## the gas-phase reaction Mo(O)Me4 → Mo(O)Me3 + Me
a collision-limit estimate on ωB97M(2)//PBE0-D3(BJ) results
remark: not checked against measurements
log10 of an upper bound on the high-pressure rate constant in s⁻¹ at 200 °C: 3.0
log10 of an upper bound on the high-pressure rate constant in s⁻¹ at 300 °C: 5.8
log10 of an upper bound on the high-pressure rate constant in s⁻¹ at 400 °C: 7.8

## electron-impact ion-pair formation from gas-phase TaH5 giving TaH4⁺ and H⁻
ωB97M-V//ωB97X-D3(BJ) results
remark: not checked against measurements
thermochemical onset at 0 K: 9.76 eV

## gaseous MoCl4(OH)⁻, triplet, anion of: tetrachloro(hydroxo)molybdenum
B2GP-PLYP-D3(BJ)//ωB97X-D3(BJ) results
remark: the singlet is spin-contaminated, so the true gap is probably about twice this
S–T gap E_singlet − E_triplet (without ZPVE): 0.38 eV

## the first intermediate in the aqueous cleavage of the Si-Si bond of SiH2(OH)-SiH(SiH3)2 (a cluster model of silicon) by HF2⁻, 3 further explicit waters, etchant at 1 mol/L, associative path; at this point: adduct
ωB97M-V/SMD//B3LYP-D4 results
Wiberg bond index of the Si–Si bond to the leaving group: 0.92
intrinsic atomic orbital (IAO) charge on the Si center: 0.95 e
net atomic charge of the leaving Si from IAO population analysis: -0.05 e
Si-F WBO (newly formed bond): 0.41

## the gas-phase dissociation Fe(NO) → Fe + NO
r2SCAN-D4//ωB97X-D3(BJ) results
remark: not checked against measurements; a ground state's spin is unsure
BDE(0 K): 1.93 eV

## Si(100)-(2×1) fully terminated by H–Si–Si–NH2 dimers, all oriented the same way along the row, reaction N-H* + AlMe3 → N-AlMe2* + CH4 (first ligand exchange), simulation box cross-sectional area: 1.18 nm2
HSE06-D3(BJ)//r2SCAN+rVV10 results
remark: not checked against measurements
adsorption energy E_ads of the reactant (negative = exothermic): -1.42 eV
overall reaction energy ΔE (isolated reactants → isolated products): -1.28 eV
energy of the separated products relative to the separated reactants for the best site identified: -2.12 eV
relative energy of the adsorbed product state before desorption (separated reactants = 0): -1.49 eV
ΔE_des (gaseous product): 0.21 eV

## bare Ru(0001), surface Ru atom (bonded to 9 Ru, and to W of the adsorbate; 0.1 Å below the adsorbate-free surface's top heavy atom) beside intact adsorbed WCl5, coverage 0.99 per nm²
PBEsol ΔSCF on r2SCAN+rVV10 geometries results
remark: its lab check passed, but had no case like this; at best metastable, as a reacted form is lower
Ru 3d5/2 BE (vs. EF, one-point calibration to experiment): 279.74 eV
Ru 3d5/2 BE shift from the substrate signal: -0.25 eV

## amorphous In-Ga-Zn-O (In:Ga:Zn = 1:4:1), Ga atom (neighbours O at 1.85, 1.85, 1.89 and 1.89 Å; nearest metal Ga at 2.98 Å; 2.15 Å from the defect) at an O vacancy (charge +2; the missing O was bonded to 1 In and 2 Ga; nearest metals Ga at 1.7 Å, Ga at 2.1 Å, In at 2.8 Å, Zn at 3.0 Å and Ga at 3.4 Å)
LAK on r2SCAN geometries results
remark: such values missed their lab check; a learned potential made the glass; the sign means little, as η is near 1
⁷¹Ga quadrupole coupling constant (C_Q): 22.3 MHz
EFG asymmetry parameter η: 0.93